Cl substituting for Si at the Σ5 (210)[001] symmetric tilt grain boundary in fluorite NiSi2, substituting on the most compressed Si site, one solute atom per 1.30 nm²; r2SCAN (remark: not checked against measurements); segregation energy from a substitutional site in bulk NiSi2 (negative if bound) 0.00 eV